Calculated properties

Crystal & Symmetry & Method & Result & expt. \\
\hline
Zn4RhY & #216 & DFT (PBEsol) & Poisson's ratio (Hill average) 0.274; longitudinal speed of sound in a polycrystal 5.051 km/s; transverse speed of sound in a polycrystal 2.817 km/s; elastic Debye temperature 377.5 K & - \\
Bi2Rb2O5 & #1 & DFT (PBEsol) & Poisson's ratio (Hill average) 0.269; longitudinal speed of sound in a polycrystal 2.760 km/s; transverse speed of sound in a polycrystal 1.551 km/s; elastic Debye temperature 187.0 K & - \\
Tl2Co3O8 & #12 & DFT (PBEsol) & Poisson's ratio (Hill average) 0.336; longitudinal speed of sound in a polycrystal 5.293 km/s; transverse speed of sound in a polycrystal 2.634 km/s; elastic Debye temperature 395.3 K & - \\
bcc Ta & - & optB88-vdW & Poisson's ratio (Hill average) 0.368; longitudinal speed of sound in a polycrystal 4.068 km/s; transverse speed of sound in a polycrystal 1.861 km/s; elastic Debye temperature 237.4 K & Poisson's ratio 0.35 (body-centered cubic), longitudinal speed of sound 4.16 km/s (300 K, Hill average of single-crystal elastic constants), transverse speed of sound 2 km/s (293 K), Debye temperature 228 K (resistivity) \\
AlRhRuTi & #216 & DFT (PBEsol) & Poisson's ratio (Hill average) 0.263; longitudinal speed of sound in a polycrystal 6.855 km/s; transverse speed of sound in a polycrystal 3.885 km/s; elastic Debye temperature 538.1 K & - \\
Rh2Mg & #227 & DFT (PBEsol) & Poisson's ratio (Hill average) 0.329 & - \\
Sm3LaN4 & #221 & DFT (PBEsol) & Poisson's ratio (Hill average) 0.257; longitudinal speed of sound in a polycrystal 5.306 km/s; transverse speed of sound in a polycrystal 3.035 km/s; elastic Debye temperature 397.6 K & - \\
VHf & #221 & DFT (r2SCAN) & Poisson's ratio (Hill average) 0.224; longitudinal speed of sound in a polycrystal 4.686 km/s; transverse speed of sound in a polycrystal 2.794 km/s; elastic Debye temperature 346.8 K & - \\
FeCoNi3 & Cm & DFT (r2SCAN) & Poisson's ratio (Hill average) 0.302; longitudinal speed of sound in a polycrystal 6.137 km/s; transverse speed of sound in a polycrystal 3.266 km/s; elastic Debye temperature 491.0 K & - \\
Cu3Au-type Pt3Zn & - & hybrid DFT (HSE06) & Poisson's ratio (Hill average) 0.345; longitudinal speed of sound in a polycrystal 4.319 km/s; transverse speed of sound in a polycrystal 2.103 km/s; elastic Debye temperature 287.0 K & - \\
Ni4IrTa & #216 & SevenNet-l3i5 (machine-learned potential) & Poisson's ratio (Hill average) 0.366; longitudinal speed of sound in a polycrystal 5.247 km/s; transverse speed of sound in a polycrystal 2.410 km/s; elastic Debye temperature 351.1 K & - \\
Hf3Pb & Pm-3m & optB88-vdW & Poisson's ratio (Hill average) 0.321; longitudinal speed of sound in a polycrystal 3.404 km/s; transverse speed of sound in a polycrystal 1.749 km/s; elastic Debye temperature 206.3 K & - \\
rock-salt ScS & Fm-3m & DFT (r2SCAN) & Poisson's ratio (Hill average) 0.269; longitudinal speed of sound in a polycrystal 7.148 km/s; transverse speed of sound in a polycrystal 4.018 km/s; elastic Debye temperature 510.1 K & - \\
PdTi6Sb & #200 & hybrid DFT (HSE06) & Poisson's ratio (Hill average) 0.288; longitudinal speed of sound in a polycrystal 6.002 km/s; transverse speed of sound in a polycrystal 3.275 km/s; elastic Debye temperature 425.8 K & - \\
Fe3MgO4 & #221 & DFT (PBEsol) & Poisson's ratio (Hill average) 0.343; longitudinal speed of sound in a polycrystal 7.097 km/s; transverse speed of sound in a polycrystal 3.470 km/s; elastic Debye temperature 546.7 K & - \\
Ta4Ba3O12 & #229 & hybrid DFT (HSE06) & Poisson's ratio (Hill average) 0.254 & - \\